Relaxed structures from a DFT study of an O vacancy near the interface of amorphous HfO2 on amorphous Al2O3

They can include metastable forms and reference structures, such as a clean host or a free molecule. Learned potentials proposed many of the starting structures, and made any amorphous part.

A periodic cell (Al52Hf40O157, charge +2), relaxed in r2SCAN:
249
Lattice="11 0 0 0 11 0 0 0 23.3476" pbc="T T T"
Al 7.827 5.719 0.015
O 0.79 4.479 0.148
Al 3.326 7.112 0.07
Hf 0.088 6.522 0.275
Hf 1.224 9.471 0.367
O 2.452 0.136 0.541
Hf 4.705 2.249 0.461
O 9.696 3.049 0.502
O 3.785 5.397 0.522
O 7.222 7.283 0.568
Hf 8.175 1.838 0.816
Hf 4.56 9.955 1.023
Hf 8.138 8.949 1.093
O 1.787 7.566 1.181
O 10.128 8.237 1.156
O 4.47 7.769 1.362
O 8.636 10.988 1.452
O 7.488 4.97 1.608
O 1.014 1.913 1.682
O 6.365 9.793 1.819
Hf 5.362 5.76 1.884
O 4.424 1.1 2.025
O 5.066 3.707 1.967
O 10.215 5.62 2.017
Hf 0.094 3.742 2.166
O 0.919 9.85 2.364
O 7.072 1.742 2.621
O 3.467 9.896 2.687
Hf 2.358 0.685 2.769
O 1.662 4.385 3.053
Hf 2.924 7.961 3.106
Hf 10.688 8.326 3.172
O 8.486 9.032 3.175
O 3.922 6.236 3.35
Hf 8.452 5.25 3.358
Hf 7.406 10.876 3.384
O 9.559 3.463 3.539
O 6.607 6.449 3.496
Hf 5.294 2.594 3.684
O 1.196 7.159 3.709
O 3.486 1.791 4.148
O 9.438 6.95 4.184
O 7.098 3.951 4.344
O 1.261 0.84 4.45
O 8.977 0.551 4.499
O 4.516 4.19 4.621
Hf 2.606 5.127 4.624
Hf 7.472 7.922 4.734
O 6.37 9.743 4.734
O 3.217 8.479 4.996
O 10.793 9.147 4.993
Hf 8.398 2.5 5.062
O 6.459 1.542 5.166
Hf 10.77 0.097 5.494
O 1.894 3.488 5.579
Hf 5.72 5.542 5.619
O 7.757 6.032 5.738
O 5.771 7.572 5.873
Hf 4.647 9.263 6.039
O 4.171 0.243 6.112
Hf 2.624 1.608 6.1
O 10.05 5.075 6.13
O 1.324 6.035 6.052
Hf 10.523 7.17 6.1
O 10.299 2.083 6.202
O 8.59 8.595 6.223
O 3.819 5.832 6.467
O 1.419 0.013 6.848
O 8.104 3.165 6.918
O 4.317 2.79 6.994
Hf 0.625 4.113 7.015
Hf 5.658 1.229 7.19
O 0.914 8.192 7.326
O 9.902 10.615 7.415
O 7.732 0.815 7.51
O 6.274 4.988 7.501
Hf 8.414 5.105 7.484
Hf 2.558 6.938 7.64
Hf 7.923 9.828 7.579
O 5.881 10.112 7.698
O 1.6 2.418 7.864
O 9.582 6.918 7.869
O 3.704 8.68 7.855
Hf 9.421 1.799 8.088
O 10.059 3.816 8.431
O 1.529 5.302 8.396
Hf 0.632 9.921 8.361
Hf 4.86 4.023 8.573
O 3.879 0.801 8.724
O 5.994 2.374 8.912
O 4.116 5.88 9.279
O 10.978 0.814 9.384
O 8.387 9.273 9.384
Hf 4.283 9.921 9.428
O 8.34 5.486 9.542
Hf 2.202 1.625 9.611
O 3.208 3.452 9.755
O 2.112 10.332 9.756
O 2.229 7.293 9.94
Hf 9.392 7.352 9.868
O 10.982 8.669 9.92
O 8.859 2.195 10.007
O 5.793 8.459 10.014
Hf 2.212 5.213 10.276
O 5.841 10.966 10.424
Hf 9.553 4.09 10.515
O 0.734 3.88 10.598
O 5.623 4.002 10.792
Hf 4.534 7.131 10.836
Hf 5.522 1.921 10.865
O 10.445 6.087 11.042
Hf 7.228 9.635 11.065
O 3.638 8.934 11.237
Hf 10.137 0.883 11.279
Hf 1.521 8.883 11.325
O 3.708 1.396 11.381
O 8.341 7.899 11.507
O 1.236 1.521 11.588
O 8.195 0.317 11.789
Al 6.509 4.786 12.043
O 3.204 5.93 12.008
O 6.11 6.522 12.036
O 8.245 4.468 12.065
O 10.957 10.144 12.076
O 10.122 2.704 12.16
Al 0.801 3.245 12.243
Al 2.601 1.251 12.741
O 6.316 2.042 12.74
Al 10.676 6.334 12.78
O 1.092 7.455 12.84
Al 7.442 7.366 12.975
O 6.777 9.122 13.005
O 2.151 10.415 13.139
O 0.514 4.819 13.175
Al 8.024 1.32 13.357
O 2.192 3.024 13.378
O 9.011 6.42 13.617
Al 2.69 6.59 13.585
O 9.71 0.661 13.759
O 6.589 4.644 13.839
Al 0.266 10.632 13.813
Al 8.362 4.545 13.954
O 3.44 8.16 14.041
O 3.832 0.999 14.128
Al 5.503 1.629 14.283
O 8.597 2.803 14.304
Al 3.407 9.922 14.333
O 4.36 5.91 14.514
O 6.883 0.502 14.568
O 0.917 1.193 14.648
Al 1.459 4.11 14.661
Al 6.785 9.727 14.67
O 6.705 7.337 14.766
Al 10.201 2.081 14.874
Al 4.874 7.567 14.981
Al 5.433 4.71 15.129
O 1.985 5.808 15.087
O 5.08 9.541 15.241
O 10.832 9.616 15.196
O 5.205 2.962 15.4
O 10.845 3.749 15.397
Al 2.485 1.318 15.496
O 8.226 9.178 15.565
O 8.456 5.198 15.782
Al 8.245 7.281 15.832
O 2.808 10.587 15.885
O 2.33 2.991 16.157
O 10.041 7.041 16.24
O 9.71 1.2 16.337
Al 9.334 10.41 16.289
Al 10.282 5.168 16.431
Al 0.072 8.46 16.501
Al 2.536 6.451 16.716
O 4.26 7.441 16.683
O 5.893 4.995 16.874
O 4.903 0.876 17.021
Al 4.267 10.281 16.994
Al 5.455 2.475 17.134
O 1.638 7.941 17.18
O 7.239 2.843 17.303
Al 7.647 4.65 17.293
O 0.887 5.367 17.307
Al 8.508 1.649 17.522
O 7.406 7.217 17.462
O 7.959 10.985 17.541
Al 2.068 3.974 17.613
O 10.316 9.68 17.616
Al 5.656 7.652 17.797
O 9.628 4.428 17.948
O 3.283 5.278 17.852
O 5.567 9.409 17.982
O 2.965 10.148 18.321
O 4.525 3.204 18.452
Al 4.99 4.986 18.481
Al 2.133 8.657 18.725
Al 6.982 10.182 18.728
O 1.071 3.549 18.963
O 7.617 5.111 19.028
O 9.118 2.056 19.097
Al 0.028 5.131 19.112
O 5.369 6.623 19.167
Al 8.06 6.942 19.238
Al 10.69 10.382 19.197
O 0.907 0.633 19.46
O 9.815 6.789 19.466
O 7.771 8.828 19.517
Al 2.691 0.296 19.614
Al 8.791 3.818 19.588
O 0.683 9.006 19.68
O 1.163 6.262 19.938
O 3.093 7.926 19.971
O 6.722 0.398 20.06
O 2.803 1.964 20.073
Al 1.038 2.3 20.171
Al 4.041 3.19 20.283
O 5.383 4.475 20.313
O 9.49 10.822 20.376
Al 8.268 1.287 20.52
Al 0.048 7.553 20.478
O 10.217 4.235 20.57
O 7.797 3.025 20.831
Al 2.729 6.277 20.784
O 3.787 10.578 20.765
Al 5.79 6.095 21.014
O 7.35 6.946 20.969
O 2.987 4.476 21.066
Al 7.346 8.674 21.241
Al 4.059 8.791 21.236
Al 5.366 0.276 21.312
O 5.075 2.208 21.386
O 5.752 9.335 21.508
Al 6.375 3.49 21.666
O 4.37 6.944 21.729
O 0.534 2.398 21.872
Al 9.584 10.667 22.137
O 0.117 8.06 22.173
O 8.489 1.027 22.294
Al 10.403 3.861 22.367
O 6.448 5.104 22.432
O 1.983 6.312 22.42
O 8.477 9.317 22.427
O 9.487 5.529 22.738
O 3.174 8.916 22.838
Al 2.538 4.519 22.875
O 0.141 10.951 22.864
O 5.257 0.36 23.076
O 2.85 2.753 23.2
Al 1.367 1.523 23.295
O 6.618 2.718 23.3

A periodic cell (Al52Hf40O157), relaxed in r2SCAN:
249
Lattice="11 0 0 0 11 0 0 0 23.3476" pbc="T T T"
Al 3.318 7.171 0.012
O 0.765 4.524 0.143
Hf 0.059 6.564 0.241
Hf 1.203 9.515 0.338
Hf 4.699 2.305 0.436
O 2.426 0.181 0.526
O 9.679 3.084 0.505
O 3.765 5.461 0.521
O 7.136 7.271 0.614
Hf 8.174 1.853 0.803
Hf 4.527 10.001 0.965
Hf 8.08 8.954 1.088
O 1.755 7.618 1.161
O 10.066 8.239 1.15
O 4.435 7.834 1.32
O 8.607 10.994 1.468
O 7.487 4.981 1.581
O 1 1.95 1.674
Hf 5.365 5.824 1.845
O 6.326 9.837 1.795
O 4.41 1.159 2.004
O 5.07 3.765 1.956
O 10.198 5.651 2.01
Hf 0.083 3.78 2.148
O 0.886 9.875 2.348
O 7.065 1.771 2.613
O 3.441 9.941 2.64
Hf 2.353 0.73 2.753
O 1.651 4.415 3.051
Hf 2.908 8.001 3.061
Hf 10.674 8.342 3.148
O 8.453 9.041 3.167
Hf 8.441 5.269 3.326
O 3.914 6.282 3.317
Hf 7.395 10.902 3.371
O 9.553 3.486 3.529
O 6.608 6.468 3.486
Hf 5.293 2.636 3.662
O 1.191 7.187 3.695
O 3.486 1.83 4.137
O 9.428 6.965 4.181
O 7.097 3.974 4.34
O 1.262 0.864 4.442
O 8.972 0.566 4.489
O 4.514 4.232 4.611
Hf 2.609 5.167 4.608
Hf 7.466 7.937 4.731
O 6.358 9.755 4.717
O 3.22 8.536 4.946
O 10.779 9.162 4.977
Hf 8.396 2.518 5.055
O 6.458 1.564 5.151
Hf 10.774 0.111 5.488
O 1.91 3.521 5.573
Hf 5.72 5.557 5.638
O 7.751 6.056 5.755
O 5.76 7.588 5.861
O 1.327 6.06 6.046
Hf 4.642 9.285 6.018
O 4.178 0.265 6.082
Hf 2.632 1.634 6.103
O 10.055 5.09 6.131
Hf 10.525 7.187 6.09
O 10.293 2.091 6.186
O 8.583 8.617 6.218
O 3.814 5.871 6.462
O 1.421 0.024 6.832
O 8.106 3.18 6.913
O 4.342 2.816 6.995
Hf 0.637 4.133 7.015
Hf 5.657 1.242 7.182
O 0.917 8.213 7.317
O 9.909 10.629 7.418
O 7.736 0.826 7.504
O 6.277 5.012 7.518
Hf 8.424 5.116 7.49
Hf 7.929 9.837 7.587
Hf 2.555 6.957 7.657
O 5.886 10.12 7.681
O 1.601 2.433 7.84
O 3.698 8.702 7.835
O 9.59 6.934 7.861
Hf 9.432 1.803 8.087
O 10.074 3.811 8.428
O 1.492 5.342 8.405
Hf 0.652 9.94 8.369
Hf 4.879 4.034 8.615
O 3.865 0.796 8.67
O 6.006 2.361 8.918
O 4.12 5.906 9.288
O 0.003 0.828 9.38
O 8.396 9.245 9.377
Hf 4.28 9.932 9.417
O 8.378 5.483 9.543
Hf 2.209 1.665 9.622
O 3.184 3.518 9.68
O 2.125 10.347 9.753
O 2.236 7.317 9.932
Hf 9.433 7.332 9.873
O 10.996 8.678 9.917
O 8.866 2.183 10
O 5.793 8.455 10.008
Hf 2.187 5.234 10.291
O 5.851 10.947 10.418
Hf 9.588 4.058 10.528
O 0.793 3.795 10.585
O 5.615 3.991 10.778
Hf 5.599 1.898 10.87
Hf 4.535 7.14 10.86
O 10.526 6.046 11.022
Hf 7.245 9.607 11.065
O 3.642 8.962 11.234
Hf 10.187 0.859 11.299
O 3.717 1.508 11.256
Hf 1.524 8.887 11.354
O 8.371 7.868 11.496
O 1.285 1.463 11.612
O 8.236 0.281 11.763
O 8.239 4.429 12.044
O 3.211 5.939 12.002
O 6.135 6.494 12.021
O 10.167 2.708 12.13
Al 6.507 4.75 12.05
O 10.968 10.114 12.09
Al 0.878 3.192 12.269
Al 2.741 1.203 12.735
O 6.454 2.077 12.699
Al 10.75 6.26 12.785
O 1.116 7.444 12.829
Al 7.478 7.324 12.972
O 6.824 9.091 12.997
O 0.644 4.768 13.148
O 2.118 10.44 13.198
Al 8.106 1.328 13.326
O 2.258 2.899 13.42
O 9.062 6.33 13.562
Al 2.733 6.586 13.622
O 4.238 0.625 13.658
O 9.805 0.72 13.681
O 6.57 4.584 13.846
Al 0.317 10.648 13.852
Al 8.359 4.538 13.966
O 3.536 8.18 13.979
Al 5.609 1.543 14.196
Al 3.565 9.992 14.242
O 8.624 2.805 14.295
O 7.008 0.474 14.529
O 4.361 5.861 14.474
O 6.742 7.287 14.734
Al 6.822 9.709 14.662
Al 1.559 4.043 14.785
O 0.851 1.184 14.864
Al 10.207 2.105 14.91
Al 4.886 7.523 15.007
Al 5.375 4.611 15.121
O 1.945 5.84 15.085
O 10.813 9.622 15.201
O 5.168 9.487 15.29
O 5.191 2.806 15.383
O 10.839 3.779 15.38
O 8.216 9.166 15.605
O 8.419 5.191 15.788
O 3.031 10.748 15.766
Al 8.2 7.288 15.876
Al 2.172 1.284 16.01
O 9.973 7.069 16.203
O 9.64 1.198 16.32
Al 9.309 10.403 16.343
Al 10.243 5.18 16.434
Al 0.048 8.445 16.498
O 4.29 7.353 16.674
Al 2.286 6.279 16.81
O 5.847 4.904 16.866
Al 4.338 10.283 16.979
Al 5.482 2.396 17.154
O 1.619 7.935 17.152
O 5.273 0.721 17.293
O 7.232 2.845 17.343
Al 7.627 4.654 17.32
O 0.727 5.516 17.351
O 7.355 7.177 17.476
Al 8.497 1.648 17.553
O 10.337 9.689 17.626
O 7.998 10.969 17.595
O 2.486 1.597 17.683
Al 2.461 3.436 17.658
Al 5.608 7.622 17.802
O 9.586 4.385 17.935
O 3.194 5.193 17.897
O 5.518 9.338 18.027
O 2.95 10.095 18.19
O 4.415 3.175 18.406
Al 4.905 4.981 18.446
Al 2.113 8.678 18.683
Al 6.868 10.25 18.697
O 1.164 3.556 18.929
Al 0.155 5.059 19.028
O 9.12 2.058 19.121
O 7.613 5.131 19.058
Al 2.693 0.531 19.23
O 5.321 6.589 19.167
Al 10.691 10.391 19.221
Al 8.008 6.98 19.26
O 0.857 0.657 19.505
O 9.731 6.887 19.499
O 7.658 8.871 19.506
Al 8.818 3.848 19.579
O 0.679 9.007 19.675
O 3.065 7.936 19.933
O 1.119 6.27 19.957
O 6.705 0.443 20.08
Al 1.001 2.323 20.181
O 2.75 2 20.268
O 5.361 4.451 20.267
Al 3.977 3.223 20.351
O 9.458 10.798 20.387
Al 8.265 1.292 20.527
O 10.269 4.236 20.539
Al 0.005 7.57 20.453
O 3.788 10.661 20.523
Al 2.696 6.323 20.767
O 7.84 3.057 20.86
Al 5.728 6.104 20.977
O 7.272 6.99 20.996
O 2.987 4.543 21.107
Al 3.988 8.907 21.133
Al 5.285 0.334 21.247
Al 7.256 8.729 21.216
O 5.068 2.258 21.401
O 5.671 9.392 21.538
Al 6.381 3.506 21.636
O 4.33 6.984 21.709
O 0.489 2.426 21.898
Al 9.549 10.644 22.135
O 0.073 8.101 22.164
O 8.477 1.024 22.305
Al 10.384 3.883 22.347
O 6.395 5.115 22.411
O 1.949 6.364 22.418
O 8.399 9.321 22.435
O 9.452 5.553 22.717
O 3.127 8.983 22.772
Al 2.517 4.579 22.886
O 0.086 10.97 22.885
O 5.176 0.414 23.028
O 2.833 2.817 23.224
Al 1.357 1.57 23.277
O 6.625 2.74 23.292
Al 7.785 5.742 23.324

A periodic cell (Al52Hf40O157, charge +2), relaxed in r2SCAN:
249
Lattice="11 0 0 0 11 0 0 0 23.3476" pbc="T T T"
Al 7.776 5.729 0.031
Al 3.257 7.168 0.061
O 0.755 4.527 0.189
Hf 0.024 6.547 0.301
Hf 1.152 9.506 0.348
O 2.399 0.16 0.54
Hf 4.678 2.25 0.465
O 3.736 5.461 0.518
O 9.664 3.054 0.561
O 7.105 7.268 0.614
Hf 8.143 1.833 0.854
Hf 4.473 9.982 1.05
Hf 8.029 8.951 1.128
O 1.715 7.606 1.177
O 9.993 8.201 1.183
O 4.391 7.819 1.356
O 8.569 10.973 1.467
O 7.446 4.963 1.617
O 0.989 1.951 1.697
Hf 5.324 5.782 1.857
O 6.272 9.817 1.861
O 4.38 1.083 2.018
O 5.011 3.719 1.95
O 10.135 5.597 2.013
Hf 0.04 3.756 2.196
O 0.798 9.909 2.325
O 7.005 1.745 2.614
O 3.359 9.89 2.717
Hf 2.283 0.69 2.773
O 1.618 4.433 3.052
Hf 2.841 7.944 3.122
Hf 10.587 8.421 3.178
O 8.387 9.053 3.207
O 3.859 6.231 3.334
Hf 8.407 5.251 3.37
Hf 7.295 10.888 3.438
O 6.549 6.437 3.498
O 9.505 3.459 3.561
Hf 5.242 2.585 3.665
O 1.072 7.232 3.695
O 3.424 1.786 4.119
O 9.38 6.966 4.16
O 7.022 3.933 4.342
O 1.175 0.834 4.433
O 8.911 0.541 4.491
O 4.478 4.188 4.594
Hf 2.588 5.066 4.627
Hf 7.421 7.903 4.742
O 6.31 9.707 4.795
O 3.162 8.37 5.035
O 10.71 9.167 5.024
O 6.396 1.48 5.105
Hf 8.336 2.486 5.058
Hf 10.688 0.115 5.516
O 1.808 3.436 5.528
Hf 5.73 5.499 5.588
O 7.745 5.982 5.697
O 5.701 7.502 5.871
O 1.354 6.041 6.032
O 4.092 0.171 6.076
Hf 2.557 1.562 6.06
O 10.05 5.06 6.11
Hf 10.53 7.149 6.062
Hf 4.581 9.206 6.064
O 10.223 2.07 6.223
O 8.533 8.542 6.234
O 3.824 5.568 6.647
O 4.206 2.717 6.827
O 1.358 10.988 6.814
O 8.052 3.17 6.885
Hf 0.576 4.03 7
Hf 5.546 1.186 7.19
O 0.867 8.191 7.34
O 9.828 10.608 7.426
O 7.614 0.799 7.472
O 6.273 4.993 7.496
Hf 8.401 5.088 7.485
Hf 7.865 9.804 7.548
Hf 2.487 6.901 7.679
O 5.809 10.054 7.71
O 9.597 6.877 7.831
O 1.609 2.362 7.855
O 3.662 8.621 7.881
Hf 9.274 1.787 8.129
Hf 4.607 4.142 8.279
O 10.05 3.753 8.414
O 1.505 5.193 8.361
Hf 0.61 9.945 8.352
O 3.865 0.737 8.708
O 5.788 2.509 8.763
O 4.004 5.959 9.263
O 8.33 9.166 9.31
O 10.867 0.818 9.398
Hf 4.314 9.852 9.443
O 8.362 5.49 9.536
Hf 2.279 1.674 9.642
O 3.177 3.533 9.675
O 8.366 2.418 9.803
O 1.88 7.216 9.793
Hf 9.428 7.3 9.833
O 2.099 10.285 9.789
O 5.829 8.413 10.04
O 10.858 8.862 9.972
Hf 2.078 5.199 10.294
O 5.883 10.975 10.43
Hf 9.491 3.954 10.461
O 0.728 3.717 10.626
Hf 5.678 2.052 10.727
O 5.609 4.09 10.869
Hf 4.73 6.948 10.861
O 10.606 6.074 10.957
Hf 7.281 9.615 11.029
O 3.621 8.7 11.121
Hf 1.545 8.648 11.227
Hf 10.447 0.393 11.342
O 3.803 1.622 11.315
O 8.436 7.866 11.474
O 1.342 1.372 11.623
O 8.471 0.161 11.717
O 9.974 2.389 11.883
O 3.225 5.926 11.942
O 8.384 4.473 12.086
Al 6.636 4.69 12.103
O 6.274 6.447 12.075
Al 0.666 2.989 12.233
O 0.191 9.837 12.329
O 6.704 2.159 12.538
Al 10.735 6.261 12.72
Al 2.859 1.247 12.799
O 1.213 7.292 12.854
Al 7.594 7.325 12.974
O 6.919 9.075 12.967
Al 8.482 1.524 13.102
O 0.34 4.626 13.13
O 2.268 10.602 13.383
O 2.038 2.83 13.502
O 9.14 6.386 13.588
Al 2.87 6.608 13.591
O 4.439 0.663 13.693
O 10.168 0.756 13.672
O 6.734 4.539 13.886
O 3.701 8.208 13.931
Al 8.521 4.558 13.982
Al 0.528 10.576 14.034
Al 5.859 1.633 14.052
Al 3.742 10.018 14.211
O 8.973 2.859 14.271
O 7.287 0.593 14.377
O 4.468 5.871 14.4
Al 1.383 4.168 14.523
Al 7.058 9.857 14.523
O 6.851 7.207 14.723
Al 5.049 7.52 14.947
O 2.068 5.735 15.048
Al 10.433 2.003 15.088
Al 5.487 4.639 15.081
O 5.457 9.501 15.208
O 0.945 0.909 15.333
O 5.269 2.849 15.272
O 10.865 9.519 15.276
O 0.09 3.683 15.604
O 8.294 9.177 15.573
O 8.551 5.13 15.791
Al 8.246 7.323 15.881
O 3.268 10.409 15.884
O 9.981 7.058 16.281
O 9.586 1.146 16.356
Al 9.368 10.357 16.389
Al 2.183 0.631 16.523
Al 10.313 5.164 16.476
O 4.377 7.362 16.606
Al 0.086 8.389 16.578
Al 4.807 10.258 16.724
O 5.907 4.928 16.834
Al 2.378 6.294 16.819
O 2.717 2.208 16.911
Al 5.452 2.442 17.046
O 5.415 0.76 17.201
O 1.723 7.997 17.177
O 7.24 2.846 17.267
Al 7.68 4.619 17.275
O 0.776 5.657 17.343
Al 8.402 1.581 17.545
O 7.385 7.211 17.483
O 8.004 10.877 17.637
O 10.387 9.685 17.7
Al 5.631 7.612 17.804
O 3.277 5.141 17.879
O 9.641 4.439 17.992
Al 2.644 3.409 18.11
O 5.497 9.349 18.085
O 2.38 10.575 18.168
O 4.585 3.19 18.471
Al 5.039 4.975 18.46
Al 2.068 8.867 18.67
Al 6.912 10.2 18.788
O 1.08 3.686 18.877
O 7.6 5.101 19.018
Al 0.117 5.223 18.991
O 9.044 2.047 19.103
O 5.337 6.593 19.177
Al 8.027 6.944 19.267
Al 10.645 10.465 19.287
O 9.777 6.799 19.535
O 7.704 8.819 19.546
Al 2.477 0.532 19.644
Al 8.815 3.826 19.578
O 0.699 0.857 19.667
O 0.669 9.101 19.773
O 2.722 2.239 19.874
O 3.076 8.068 19.858
O 1.144 6.336 19.964
O 6.672 0.444 20.093
Al 0.718 2.602 20.209
O 5.399 4.472 20.344
Al 4.051 3.265 20.411
O 9.379 10.802 20.424
Al 0.017 7.611 20.503
Al 8.222 1.308 20.555
O 10.328 4.05 20.568
O 3.665 10.708 20.649
Al 2.706 6.362 20.773
O 7.827 3.08 20.881
Al 5.723 6.11 21.037
O 7.285 6.947 21.008
O 2.985 4.557 21.097
Al 7.251 8.684 21.248
Al 3.957 8.884 21.177
Al 5.285 0.306 21.283
O 5.035 2.228 21.435
O 5.647 9.388 21.414
Al 6.386 3.512 21.704
O 4.288 7.005 21.677
O 0.535 2.446 21.977
O 0.036 8.098 22.211
Al 9.488 10.657 22.183
O 8.434 1.048 22.328
Al 10.368 3.862 22.441
O 1.925 6.362 22.415
O 6.363 5.123 22.484
O 8.346 9.326 22.467
O 9.432 5.51 22.715
O 3.101 8.967 22.796
Al 2.494 4.575 22.893
O 0.054 10.965 22.88
O 5.164 0.342 23.05
O 2.839 2.801 23.203
Al 1.35 1.565 23.324
O 6.593 2.715 23.318

A periodic cell (Al52Hf40O157, charge +2), relaxed in r2SCAN:
249
Lattice="11 0 0 0 11 0 0 0 23.3476" pbc="T T T"
Al 7.764 5.733 0.041
Al 3.253 7.159 0.068
O 0.737 4.526 0.183
Hf 0.021 6.543 0.309
Hf 1.154 9.499 0.341
Hf 4.652 2.238 0.434
O 2.388 0.16 0.533
O 3.722 5.449 0.52
O 9.626 3.073 0.561
O 7.111 7.282 0.6
Hf 8.119 1.835 0.838
Hf 4.472 9.973 1.045
Hf 8.038 8.955 1.116
O 1.719 7.604 1.178
O 10 8.202 1.183
O 4.388 7.802 1.367
O 8.562 10.979 1.468
O 7.429 4.972 1.627
O 0.954 1.937 1.697
O 4.993 3.707 1.943
Hf 5.308 5.76 1.855
O 6.272 9.813 1.851
O 4.368 1.078 2.005
O 10.13 5.598 2.026
Hf 0.022 3.75 2.19
O 0.794 9.908 2.322
O 6.995 1.743 2.614
O 3.354 9.883 2.713
Hf 2.264 0.678 2.759
O 1.602 4.417 3.053
Hf 2.841 7.936 3.118
Hf 10.587 8.419 3.179
O 8.387 9.052 3.201
O 3.854 6.218 3.349
Hf 8.402 5.252 3.372
Hf 7.293 10.886 3.422
O 6.536 6.436 3.501
Hf 5.22 2.571 3.65
O 9.494 3.461 3.572
O 1.069 7.227 3.683
O 3.402 1.772 4.109
O 9.374 6.967 4.167
O 7.007 3.936 4.338
O 1.152 0.836 4.425
O 8.892 0.552 4.497
O 4.458 4.168 4.59
Hf 2.565 5.059 4.626
Hf 7.411 7.908 4.733
O 6.299 9.71 4.779
O 3.144 8.363 5.038
O 10.697 9.17 5.023
O 6.379 1.49 5.117
Hf 8.311 2.493 5.065
Hf 10.664 0.119 5.511
O 1.783 3.43 5.54
Hf 5.714 5.503 5.55
O 7.734 5.981 5.693
O 5.692 7.504 5.861
Hf 2.534 1.548 6.041
O 1.324 6.048 6.021
Hf 4.571 9.204 6.05
O 4.078 0.168 6.068
O 10.027 5.052 6.136
Hf 10.501 7.148 6.068
O 8.515 8.539 6.236
O 10.202 2.071 6.258
O 3.8 5.571 6.617
O 4.172 2.705 6.813
O 1.338 10.985 6.806
O 8.027 3.172 6.897
Hf 0.547 4.004 7.01
Hf 5.522 1.188 7.19
O 0.838 8.201 7.34
O 9.802 10.607 7.408
O 7.582 0.801 7.509
O 6.241 4.995 7.469
Hf 8.367 5.092 7.488
Hf 7.851 9.805 7.551
Hf 2.458 6.911 7.653
O 5.797 10.041 7.699
O 9.569 6.878 7.838
O 1.602 2.338 7.876
O 3.656 8.613 7.872
Hf 9.231 1.796 8.16
Hf 4.563 4.156 8.225
O 1.526 5.168 8.335
Hf 0.577 9.962 8.346
O 10.022 3.747 8.448
O 3.879 0.71 8.684
O 5.747 2.541 8.759
O 4.014 5.965 9.245
O 8.324 9.191 9.319
O 10.777 0.797 9.405
Hf 4.333 9.832 9.427
O 8.323 5.504 9.545
Hf 2.348 1.668 9.632
O 3.179 3.543 9.677
O 8.28 2.457 9.838
O 1.845 7.2 9.755
Hf 9.398 7.32 9.834
O 2.085 10.293 9.777
O 5.851 8.414 10.049
O 10.845 8.865 9.968
Hf 2.09 5.205 10.273
O 5.904 10.99 10.413
Hf 9.456 3.992 10.481
Hf 5.785 2.091 10.727
O 0.688 3.801 10.655
Hf 4.774 6.923 10.843
O 5.625 4.104 10.945
O 10.545 6.112 10.978
Hf 7.288 9.648 11.046
O 3.619 8.662 11.072
Hf 1.542 8.643 11.183
O 3.876 1.638 11.296
Hf 10.467 0.399 11.358
O 8.424 7.894 11.486
O 1.368 1.42 11.583
O 8.495 0.17 11.763
O 9.962 2.397 11.879
O 3.245 5.934 11.915
O 8.397 4.518 12.144
O 6.285 6.451 12.122
Al 0.646 3.008 12.221
Al 6.641 4.693 12.193
O 0.24 9.85 12.333
O 6.752 2.193 12.6
Al 10.719 6.307 12.727
Al 2.909 1.306 12.769
O 1.227 7.297 12.816
Al 7.598 7.361 12.992
O 6.909 9.105 12.983
Al 8.52 1.556 13.137
O 0.254 4.649 13.166
O 2.303 10.684 13.374
O 2.046 2.89 13.461
Al 2.899 6.653 13.537
O 9.149 6.468 13.643
O 4.475 0.709 13.715
O 10.246 0.789 13.687
O 3.724 8.251 13.889
O 6.769 4.518 13.975
Al 8.567 4.579 14.022
Al 0.589 10.6 14.04
Al 5.885 1.686 14.126
Al 3.763 10.066 14.192
O 9.068 2.891 14.303
O 7.319 0.62 14.427
O 4.496 5.913 14.382
Al 1.392 4.235 14.458
Al 7.091 9.875 14.544
O 6.877 7.22 14.738
Al 5.085 7.561 14.894
O 2.099 5.794 14.982
Al 10.486 1.999 15.13
Al 5.477 4.668 15.123
O 5.475 9.503 15.204
O 5.095 2.908 15.281
O 10.946 9.529 15.269
O 1.007 0.949 15.394
O 8.37 9.152 15.528
O 0.245 3.655 15.676
O 8.651 5.184 15.811
Al 8.342 7.272 15.851
O 3.244 10.383 15.869
O 9.617 1.13 16.375
O 10.113 7.029 16.351
Al 9.353 10.364 16.401
Al 10.407 5.175 16.543
Al 2.231 0.643 16.573
O 4.34 7.416 16.561
Al 0.135 8.428 16.581
Al 2.607 6.421 16.712
Al 4.783 10.19 16.726
O 5.935 5.067 16.816
O 2.79 2.334 16.955
Al 4.699 2.359 16.991
O 5.229 0.764 17.129
O 7.328 2.906 17.075
Al 7.651 4.597 17.198
O 1.737 7.97 17.205
O 1.043 5.429 17.298
Al 8.327 1.602 17.474
O 7.451 7.239 17.461
Al 2.081 3.894 17.62
O 7.935 10.876 17.566
O 3.411 5.119 17.677
O 10.378 9.679 17.695
Al 5.672 7.545 17.754
O 9.778 4.478 18.05
O 5.534 9.299 18.059
O 2.438 10.577 18.172
Al 5.122 4.892 18.469
O 4.669 3.147 18.564
Al 2.104 8.854 18.688
Al 6.94 10.156 18.785
O 7.623 5.081 18.946
O 1.113 3.661 19.021
O 8.98 2.034 19.057
O 5.342 6.561 19.143
Al 0.051 5.177 19.199
Al 8.056 6.928 19.243
Al 10.639 10.461 19.275
Al 8.797 3.796 19.546
O 7.759 8.807 19.55
O 0.719 0.814 19.625
O 9.804 6.806 19.558
Al 2.5 0.456 19.711
O 0.693 9.111 19.761
O 3.1 8.039 19.864
O 1.165 6.349 19.951
O 6.674 0.406 20.073
O 2.698 2.075 20.228
Al 0.917 2.486 20.284
Al 4.024 3.227 20.319
O 5.4 4.478 20.367
O 9.385 10.816 20.413
Al 8.201 1.311 20.531
Al 0.045 7.63 20.511
O 10.25 4.157 20.598
O 3.723 10.61 20.63
Al 2.725 6.343 20.779
O 7.821 3.078 20.879
Al 5.732 6.1 21.035
O 7.299 6.919 20.974
O 2.983 4.546 21.081
Al 7.289 8.655 21.249
Al 4.006 8.841 21.189
Al 5.301 0.297 21.275
O 5.044 2.22 21.415
O 5.693 9.352 21.449
Al 6.364 3.511 21.688
O 4.301 6.99 21.686
O 0.463 2.447 21.99
O 0.066 8.11 22.215
Al 9.488 10.671 22.17
O 8.406 1.038 22.317
Al 10.327 3.881 22.431
O 1.925 6.355 22.411
O 6.362 5.124 22.496
O 8.387 9.311 22.459
O 9.422 5.543 22.745
O 3.115 8.955 22.8
Al 2.485 4.564 22.878
O 0.056 10.967 22.871
O 5.151 0.332 23.041
O 2.803 2.797 23.218
Al 1.322 1.563 23.324
O 6.57 2.719 23.318
